Simulation summary

According to DFT-PBEsol, Pd4Ni2Si5Ge3 (Cm, No. 8) (remark: doubtful: the cells may differ in a second way, such as a distortion that only some of them made, so their differences needn't come from the stated change) has a ΔH_mix relative to Pd2NiGe4 (R-3m) and Pd2NiSi4 (R-3m) of 6.941 meV atom⁻¹.